With LAK, we obtain for InAuNi2 (P4/mmm, tetragonal) (keeping the Pd2AuIn lattice) a total magnetic moment per atom of 0.3 μB/atom. With GGA-PBEsol, we obtain for Mn2La2O3Te2 (I4/mmm, tetragonal) ((100)-plane biaxial strain: -1.6%) a calculated electronic band gap of 0.0 eV. With optB86b-vdW, we obtain for BaSrF2 (R-3m) a calculated electronic band gap of 0.0 eV. With GGA-PBEsol, we obtain for Cd8SeTe7 (P-42m) (remark: without LO-TO splitting) a highest-frequency Γ mode without LO–TO splitting of 172 1/cm. Calculations on ordered Hf0.5Ti2.5MoGa2 (C2/m, monoclinic) ((001)-plane biaxial strain: +2.4%) with r²SCAN yield a lowest zone-centre optic mode frequency (negative when imaginary) of 81.22 1/cm. With GGA-PBEsol, we obtain for LaSr2AgSe4 (P2/m, monoclinic) a volume of 28 A^3/atom. Calculations on GaTi2Sb3 (P-4m2, tetragonal) with LDA (VWN) yield a DOS within ~0.2 eV of EF of 0.485 states/eV per atom. With rVV10, we obtain for SnS (P63mc, hexagonal) (keeping the SnSe lattice) a lowest zone-centre optic mode frequency (negative when imaginary) of 17.01 1/cm. With GGA-PBEsol, we obtain for InZnZrHf (I4/mmm, tetragonal) (pressurized to 15 GPa) (remark: without LO-TO splitting) a highest-frequency Γ mode without LO–TO splitting of 244 1/cm. Calculations on ZnRh2CaSr (Imm2, orthorhombic) with AM05 yield a DOS within ~0.2 eV of EF of 0.587 states/eV per atom. Calculations on SbGaS3 (R3c, rhombohedral) with GGA-PBEsol (remark: doubtful) yield an electron effective mass m* of 0.93 m_e. With r²SCAN+D3(BJ), we obtain for Hf2SnS2Se4 (P3m1) (-3% biaxial strain in the (0001) plane) a strain component in the direction normal to (0001) of 1.508 %. With DD-RSH-CAM, we obtain for MgCN2 (Pnma) a calculated electronic band gap of 7.2 eV. With HSE, we obtain for ZnBe3SeTe3 (Pm, monoclinic) (remark: without LO-TO splitting) a highest-frequency Γ mode without LO–TO splitting of 525 1/cm. Calculations on Ga3Al2N4P (R3m) (-0.5% biaxial strain in the (10-10) plane) with v2-sregTM yield a calculated electronic band gap of 0.0 eV. Calculations on Li2O (P42/mnm, tetragonal) with GGA-PBEsol yield a lowest zone-centre optic mode frequency (negative when imaginary) of 148.8 1/cm, an average lattice thermal conductivity at room temperature of 18.35 W m-1 K-1, a lattice thermal conductivity κ⊥ (normal to c) at room temperature of 14.87 W m-1 K-1, a κL along the c axis at room temperature of 25.30 W m-1 K-1 and a lattice thermal conductivity (κxx + κyy + κzz)/3 at room temperature with one isotope per element of 18.90 W m-1 K-1. With r²SCAN, we obtain for AgIn3P2Te2 (P-4m2) an electron effective mass m* of 0.05 m_e. Calculations on TlMoOCl4 (C2, monoclinic) ((100)-plane biaxial strain: +0.75%) with rVV10 yield a volume of 24 A^3/atom. With PET-OMat-S+D3(BJ) (machine-learned potential), we obtain for In2Ga2SSe3 (Pm) (-3% biaxial strain in the (001) plane, other dimensions held) a strain energy of 15.60 meV atom⁻¹ and a mean in-plane stress σ∥ (positive = tensile) of -3.438 GPa. With GGA-PBEsol, we obtain for Sr2AgAl (P4/mmm) a lowest zone-centre optic mode frequency (negative when imaginary) of 77.14 1/cm. With RPA@r²SCAN, we obtain for Ru2ScP2 (I4/mmm, tetragonal) a formation energy per atom of -0.9 eV per atom. Calculations on ordered Sn0.125Si0.875 (I-42m, tetragonal) (pressurized to 4 GPa) with HSE yield a calculated electronic band gap of 0.9 eV. Calculations on Na2AuCoO4 (Pm) with PBEsol+U yield a largest local magnetic moment (spin contribution) of 1.730 μB. With PET-OMAD-S (machine-learned potential), we obtain for SnInAu (P4/nmm, tetragonal) a bulk elastic modulus of 66 GPa.